formula, symmetry, method, mean atomic volume [Å³/atom]
Ni₃PbBiS₂, "R3̄m, #166", DFT-r2SCAN, 18.0
K₂NiO₃, "Cmcm, #63", DFT-r2SCAN, 17.6